Simulation summary

When Sc on Hf's site next to Zr on Hf's site in monoclinic HfO2 (P21/c) (charge 0, spin 1/2, about C1 symmetry, nucleus: O with 3 Hf at 2.04 to 2.18 Å, 2.71 Å from the atom with the most spin) is calculated with r2SCAN on HSE06 geometries, the Voronoi atomic spin population ρ is 0.069 electrons. When the reaction Ta(N(CH3)2)5(g) + 3 N2H4(g) → TaN(s) + 10 HCN(g) + 16 H2(g) is calculated with rev-vdW-DF2 (remark: this method missed its lab check, putting depositions too far uphill), the reaction energy (electronic) is 16.11 eV, the thermodynamic driving force as ΔG of reaction at 200 °C, each gas at 1 bar is -2.39 eV, the thermodynamic driving force as ΔG of reaction at 300 °C, each gas at 1 bar is -5.40 eV and the thermodynamic driving force as ΔG of reaction at 400 °C, each gas at 1 bar is -8.44 eV. We ran DD-r2SCAN on O at the N position in h-boron nitride (spin-polarized, total moment 0 μB at charge state +1 and 1 μB at charge state 0) (remark: such values missed their lab check) and found that its relaxation energy in charge state +1, from the equilibrium geometry of charge state 0 is 1.70 eV, its HR factor, q = +1, starting at the q = 0 geometry is 29, its effective phonon energy ħΩ in charge state +1, along the +1/0 configuration coordinate is 56 meV, its relaxation energy in charge state 0, from the equilibrium geometry of charge state +1 is 0.79 eV, its HR factor, q = 0, starting at the q = +1 geometry is 13 and its effective phonon energy ħΩ in charge state 0, along the +1/0 configuration coordinate is 54 meV. When a S–Zn defect pair (S_As–Zn_Ga) in gallium arsenide (q = 0) is calculated with DFT-r2SCAN, the average partial charge from Bader analysis of 3 gallium atoms 3.1 Å away from the defect center is 0.76 e, the average partial charge from Bader analysis of 3 arsenic atoms 3.1 Å away from the defect center is -0.68 e, the average partial charge from Bader analysis of 5 arsenic atoms 4.2 Å away from the defect center is -0.67 e, the average partial charge from Bader analysis of 2 gallium atoms 4.2 Å away from the defect center is 0.67 e and the average partial charge from Bader analysis of 3 arsenic atoms 5.0 Å away from the defect center is -0.67 e.